DFT results

compound  symmetry  theory  vibrational free energy (50 K) [meV/atom]  vibrational free energy (100 K) [meV/atom]  vibrational free energy (200 K) [meV/atom]  vibrational free energy (298 K) [meV/atom]  vibrational free energy (600 K) [meV/atom]  vibrational free energy (1000 K) [meV/atom]
SnP2O7  P21/c  r²SCAN  97  96  89  76  6  -138